DFT results

* In₂Mg₃Ca₃(10-10) in No. 189, 20.8 Å thin film: DFT-r2SCAN surface energy 0.85 J/m²
* Ag₅Au(110) in No. 123, 4.1 Å thin film: TM (remark: doubtful) work function 4.57 eV
* Bi₃InTe₄(100) in No. 139, 6.4 Å thin film: r²SCAN+D4 (remark: doubtful) density of states within about 0.2 eV of the Fermi level 0.709 states/eV per atom
* Cs2RbGaF6 in Fm-3m, Se substituting for F, 1 in 18: r²SCAN+D4 substitution energy 5.97 eV
* FeMn₃Si₄ in No. 146, neutral point defect V_Fe, supercell size: 32 atoms, reference: pure elements: DFT-PBEsol defect formation energy 1.93 eV
* AgCaSb(010) in No. 62, 6.8 Å thin film: DFT (LDA) electron affinity 4.13 eV
* Co₂MnSi in No. 123, point defect Al_Si, 1 of 8 replaced: DFT-r2SCAN density of states within about 0.4 eV of the Fermi level 0.330 states/eV per atom, spin polarisation near the Fermi level 84.12 %, net spin moment of the cell 39 μB, largest spin moment on one atom 3.160 μB
* BeAs₂(100) in No. 14, 8.4 Å thin film: DFT-HSE06 mean distance to the nearest neighbour 2.219 Å, distance between the film's outermost nuclei 6.995 Å, shortest distance between two atoms 2.217 Å
* Ge₇C in No. 215: DFT-r2SCAN density 5.462 g/cm³, mean distance to the nearest neighbour 2.232 Å, lattice constant a 5.409 Å, mean distance from C to its 4 nearest neighbours 2.116 Å, mean distance from Ge to its 4 nearest neighbours 2.382 Å
* AlCdAsSe(11-20) in No. 160, 8.2 Å thin film: DFT-r2SCAN ionization potential 5.86 eV
* Cd4Hg2S3Te3 in Cm: DFT-HSE06 computed band gap 0.63 eV
* Sn₄AuNi in No. 123: DFT-HSE06 density of states within about 0.4 eV of the Fermi level 0.372 states/eV per atom
* rhombohedral Al4C3 in R-3m, Ir substituting for Al (4-fold site), 1 in 36: AM05 (remark: doubtful: it includes the strain energy of another functional's geometry) substitution energy 3.84 eV
* PtHfSr(100) in No. 129, 11.7 Å thin film: r²SCAN+SOC (remark: doubtful: it includes the strain energy of another functional's geometry) surface energy 1.23 J/m²
* Bi₃Zn₃MgK in No. 160: PET-OMat-S (machine-learned potential) energy of formation -0.07 eV per atom
* Ni₂ScSb in No. 225: DFT-PBEsol lattice constant a 6.171 Å, density 8.030 g/cm³, mean distance to the nearest neighbour 2.672 Å, shortest distance between two atoms 2.672 Å
* Mo₃V₈Ti in No. 156, point defect Nb_V (site 1 of 4), 1 of 24 replaced: DFT-r2SCAN substitution energy 0.61 eV
* La₂AsTe(110) in No. 123, 6.3 Å thin film: DFT-PBEsol surface energy 0.56 J/m²
* AgPd₆Fe₂, film, in (001) orientation,, thickness ≈ 8 Å, indices referred to the ordered cell, Ni substituted for the outermost Fe: DFT-HSE06 net moment 0.45 μB per atom
* Si₆C₅Ge in No. 21, point defect P_C (site 3 of 3), 1 of 20 replaced: DFT-PBEsol substitution energy 0.45 eV
* Ni₃PtFe₄ in No. 160: DFT-PBEsol (remark: without LO-TO splitting) top optical phonon 327 cm⁻¹
* NbZrHf₂N₄ in No. 123, neutral point defect V_N (next to 4 Hf and 2 Zr), supercell size: 32 atoms, reference: pure elements: OFR2 (remark: doubtful: it includes the strain energy of another functional's geometry) defect formation energy 3.53 eV
* SnAl₄Y in No. 216, neutral point defect Y_Sn, supercell size: 48 atoms, reference: pure elements: optB88-vdW (remark: doubtful: it includes the strain energy of another functional's geometry) defect formation energy -2.48 eV
* In₃CoSc₃Ge₂(10-10) in No. 189, 6.1 Å thin film: DFT-PBEsol surface energy 1.16 J/m²
* Cu₇Cr in No. 225, neutral point defect Cr_Cu (next to 12 Cu), supercell size: 32 atoms, chemical potential limit: Cu-rich: r²SCAN+rVV10 defect formation energy -0.15 eV
* K₂SCl₆ in No. 225: DFT-HSE06 computed band gap 2.92 eV
* WZn₂MgO₆ in No. 146, point defect In_Zn (3-fold site), 1 of 8 replaced: vdW-DF2 (remark: doubtful: the moment doesn't fit the electron count, so bands are partly filled on this k-mesh) net spin moment of the cell 0.834 μB, largest spin moment on one atom 0.193 μB
* RuCrNb₂ in No. 123: DFT-r2SCAN density of states within about 0.2 eV of the Fermi level 0.393 states/eV per atom, mean Fermi velocity 4.207 10⁵ m/s
* Mo₃GeSi₅(010) in No. 44, 19.3 Å thin film: PET-OMAD-S (machine-learned potential) surface energy 2.74 J/m²
* Fe₂CaBaO₆ in No. 123, point defect Cd_Ca, 1 of 4 replaced: LDA+U density of states within about 0.4 eV of the Fermi level 0.361 states/eV per atom, spin polarisation near the Fermi level 21.14 %, net spin moment of the cell 33.41 μB, largest spin moment on one atom 3.847 μB
* Zn₆CoIr in No. 25: DFT-r2SCAN density of states within about 0.4 eV of the Fermi level 0.413 states/eV per atom
* LaBrI₂(001) in No. 11, 22.5 Å thin film: HSEsol+SOC (remark: doubtful: it includes the strain energy of another functional's geometry) surface energy 0.07 J/m²